Simulation summary

r²SCAN gives a dilute solid solution of copper in scandium hafnium molybdenum carbide (ScHfMo3C5) in No. 186 an enthalpy of solution of Cu of 1.72 eV, a solution energy of Cu at the solubility limit of 1.72 eV, a change in supercell volume due to one Cu atom of 9.4 Å³ and an enthalpy of solution at saturation relative to that from the pure element of 0.00 eV.

r²SCAN gives a dilute solid solution of copper in ordered W0.8Mo0.2 in No. 139 an enthalpy of solution of Cu of 1.30 eV, a solution energy of Cu at the solubility limit of 1.30 eV, a change in supercell volume due to one Cu atom of -3.1 Å³ and an enthalpy of solution at saturation relative to that from the pure element of 0.00 eV.

r²SCAN predicts that a dilute Cu solute in Ti8N7 in C2/m has an enthalpy of solution of Cu of 2.72 eV, a solution energy of Cu at the solubility limit of 2.72 eV, a change in supercell volume due to one Cu atom of -0.1 Å³ and an enthalpy of solution at saturation relative to that from the pure element of 0.00 eV.

GGA-PBEsol predicts that a dilute solid solution of copper in lutetium titanium nitride (LuTi2N2) in No. 71 has an enthalpy of solution of Cu of 3.08 eV, a solution energy of Cu at the solubility limit of 3.36 eV, a change in supercell volume due to one Cu atom of -0.8 Å³ and an enthalpy of solution at saturation relative to that from the pure element of 0.27 eV.

r²SCAN gives a dilute solid solution of copper in ScZr2CN2 in No. 164 an enthalpy of solution of Cu of 2.84 eV, a solution energy of Cu at the solubility limit of 2.91 eV, a change in supercell volume due to one Cu atom of 10.6 Å³ and an enthalpy of solution at saturation relative to that from the pure element of 0.07 eV.

r²SCAN predicts that a dilute solid solution of copper in Zr5CN4 in No. 63 has an enthalpy of solution of Cu of 1.95 eV, a solution energy of Cu at the solubility limit of 2.06 eV, a change in supercell volume due to one Cu atom of 8.9 Å³ and an enthalpy of solution at saturation relative to that from the pure element of 0.11 eV.

r²SCAN gives a dilute solid solution of copper in Nb2MoCN2 in No. 187 an enthalpy of solution of Cu of 2.59 eV, a solution energy of Cu at the solubility limit of 2.59 eV, a change in supercell volume due to one Cu atom of -1.9 Å³ and an enthalpy of solution at saturation relative to that from the pure element of 0.00 eV.

r²SCAN predicts that a dilute solid solution of copper in cobalt germanide (Co3Ge) in No. 63 has an enthalpy of solution of Cu of 0.26 eV, a solution energy of Cu at the solubility limit of 0.26 eV, a change in supercell volume due to one Cu atom of 1.1 Å³ and an enthalpy of solution at saturation relative to that from the pure element of 0.00 eV.

r²SCAN gives a dilute solid solution of copper in MgHf3C2N2 in No. 166 an enthalpy of solution of Cu of 2.53 eV, a solution energy of Cu at the solubility limit of 2.75 eV, a change in supercell volume due to one Cu atom of 6.1 Å³ and an enthalpy of solution at saturation relative to that from the pure element of 0.22 eV.

r²SCAN predicts that a dilute Cu solute in TiCoAs in Pnma has an enthalpy of solution of Cu of 0.70 eV, a solution energy of Cu at the solubility limit of 0.70 eV, a change in supercell volume due to one Cu atom of 3.0 Å³ and an enthalpy of solution at saturation relative to that from the pure element of 0.00 eV.

r²SCAN gives a dilute Cu solute in CoHfN2 in P3m1 an enthalpy of solution of Cu of 0.64 eV, a solution energy of Cu at the solubility limit of 0.64 eV, a change in supercell volume due to one Cu atom of 0.7 Å³ and an enthalpy of solution at saturation relative to that from the pure element of 0.00 eV.

r²SCAN gives a dilute solid solution of copper in Ta3V2Si3C in No. 193 an enthalpy of solution of Cu of 0.43 eV, a solution energy of Cu at the solubility limit of 0.43 eV, a change in supercell volume due to one Cu atom of 0.4 Å³ and an enthalpy of solution at saturation relative to that from the pure element of 0.00 eV.

r²SCAN gives a dilute Cu solute in Mg2HfTi2CN4 in R-3m an enthalpy of solution of Cu of 2.50 eV, a solution energy of Cu at the solubility limit of 2.61 eV, a change in supercell volume due to one Cu atom of 9.4 Å³ and an enthalpy of solution at saturation relative to that from the pure element of 0.11 eV.

r²SCAN predicts that a dilute solid solution of copper in titanium tungsten carbide (Ti3WC4) in No. 194 has an enthalpy of solution of Cu of 3.22 eV, a solution energy of Cu at the solubility limit of 3.22 eV, a change in supercell volume due to one Cu atom of 9.3 Å³ and an enthalpy of solution at saturation relative to that from the pure element of 0.00 eV.

r²SCAN gives a dilute solid solution of copper in Zr3SiC in No. 63 an enthalpy of solution of Cu of 0.19 eV, a solution energy of Cu at the solubility limit of 0.33 eV, a change in supercell volume due to one Cu atom of 0.3 Å³ and an enthalpy of solution at saturation relative to that from the pure element of 0.14 eV.

r²SCAN gives a dilute Cu solute in TaRe4C3 in P-6m2 an enthalpy of solution of Cu of 1.45 eV, a solution energy of Cu at the solubility limit of 1.45 eV, a change in supercell volume due to one Cu atom of -3.8 Å³ and an enthalpy of solution at saturation relative to that from the pure element of 0.00 eV.

r²SCAN predicts that a dilute solid solution of copper in tantalum carbide (TaC) in No. 194 has an enthalpy of solution of Cu of 3.26 eV, a solution energy of Cu at the solubility limit of 3.26 eV, a change in supercell volume due to one Cu atom of -1.0 Å³ and an enthalpy of solution at saturation relative to that from the pure element of 0.00 eV.

r²SCAN predicts that a dilute solid solution of copper in ordered Ta0.75Nb0.25N in No. 187 has an enthalpy of solution of Cu of 2.56 eV, a solution energy of Cu at the solubility limit of 2.56 eV, a change in supercell volume due to one Cu atom of -1.9 Å³ and an enthalpy of solution at saturation relative to that from the pure element of 0.00 eV.

r²SCAN predicts that a dilute Cu solute in ScTi4N4 in C2/m has an enthalpy of solution of Cu of 2.73 eV, a solution energy of Cu at the solubility limit of 2.81 eV, a change in supercell volume due to one Cu atom of 0.8 Å³ and an enthalpy of solution at saturation relative to that from the pure element of 0.07 eV.

r²SCAN gives a dilute solid solution of copper in Hf3CN2 in No. 71 an enthalpy of solution of Cu of 1.75 eV, a solution energy of Cu at the solubility limit of 1.75 eV, a change in supercell volume due to one Cu atom of -0.2 Å³ and an enthalpy of solution at saturation relative to that from the pure element of 0.00 eV.

r²SCAN predicts that a dilute solid solution of copper in Fe2Co3 intermetallic in No. 139 has an enthalpy of solution of Cu of 0.64 eV, a solution energy of Cu at the solubility limit of 0.64 eV, a change in supercell volume due to one Cu atom of 0.8 Å³ and an enthalpy of solution at saturation relative to that from the pure element of 0.00 eV.

r²SCAN predicts that a dilute solid solution of copper in Co7Al intermetallic in No. 225 has an enthalpy of solution of Cu of 0.29 eV, a solution energy of Cu at the solubility limit of 0.29 eV, a change in supercell volume due to one Cu atom of -1.3 Å³ and an enthalpy of solution at saturation relative to that from the pure element of 0.00 eV.

r²SCAN predicts that a dilute Cu solute in Zr3W2C4 in P-3m1 has an enthalpy of solution of Cu of 2.09 eV, a solution energy of Cu at the solubility limit of 2.09 eV, a change in supercell volume due to one Cu atom of 1.4 Å³ and an enthalpy of solution at saturation relative to that from the pure element of 0.00 eV.

r²SCAN gives a dilute solid solution of copper in hafnium molybdenum silicide (HfMoSi) in No. 62 an enthalpy of solution of Cu of -0.01 eV, a solution energy of Cu at the solubility limit of 0.13 eV, a change in supercell volume due to one Cu atom of 0.4 Å³ and an enthalpy of solution at saturation relative to that from the pure element of 0.14 eV.

r²SCAN gives a dilute Cu solute in Ti6GaC3 in P21/m an enthalpy of solution of Cu of -0.09 eV, a solution energy of Cu at the solubility limit of 0.23 eV, a change in supercell volume due to one Cu atom of -1.8 Å³ and an enthalpy of solution at saturation relative to that from the pure element of 0.32 eV.

r²SCAN predicts that a dilute solid solution of copper in Ta5CN4 in No. 194 has an enthalpy of solution of Cu of 1.89 eV, a solution energy of Cu at the solubility limit of 1.89 eV, a change in supercell volume due to one Cu atom of -1.0 Å³ and an enthalpy of solution at saturation relative to that from the pure element of 0.00 eV.

r²SCAN gives a dilute solid solution of copper in Ti7V2B6C5 in No. 65 an enthalpy of solution of Cu of 1.16 eV, a solution energy of Cu at the solubility limit of 1.16 eV, a change in supercell volume due to one Cu atom of -0.1 Å³ and an enthalpy of solution at saturation relative to that from the pure element of 0.00 eV.

r²SCAN predicts that a dilute solid solution of copper in CsCl-type HfOs has an enthalpy of solution of Cu of -0.25 eV, a solution energy of Cu at the solubility limit of 0.11 eV, a change in supercell volume due to one Cu atom of -0.4 Å³ and an enthalpy of solution at saturation relative to that from the pure element of 0.36 eV.

r²SCAN gives a dilute solid solution of copper in magnesium zirconium nitride (MgZr2N3) in No. 62 an enthalpy of solution of Cu of 1.65 eV, a solution energy of Cu at the solubility limit of 1.65 eV, a change in supercell volume due to one Cu atom of 1.1 Å³ and an enthalpy of solution at saturation relative to that from the pure element of 0.00 eV.

GGA-PBEsol predicts that a dilute Cu solute in TaW3 in C2/m has an enthalpy of solution of Cu of 1.86 eV, a solution energy of Cu at the solubility limit of 1.86 eV, a change in supercell volume due to one Cu atom of -2.2 Å³ and an enthalpy of solution at saturation relative to that from the pure element of 0.00 eV.

r²SCAN gives a dilute solid solution of copper in Hf4TiC4N in No. 12 an enthalpy of solution of Cu of 2.46 eV, a solution energy of Cu at the solubility limit of 2.46 eV, a change in supercell volume due to one Cu atom of 8.6 Å³ and an enthalpy of solution at saturation relative to that from the pure element of 0.00 eV.

r²SCAN predicts that a dilute Cu solute in Fe5Co4Ge in Cmmm has an enthalpy of solution of Cu of 0.71 eV, a solution energy of Cu at the solubility limit of 0.71 eV, a change in supercell volume due to one Cu atom of 1.6 Å³ and an enthalpy of solution at saturation relative to that from the pure element of 0.00 eV.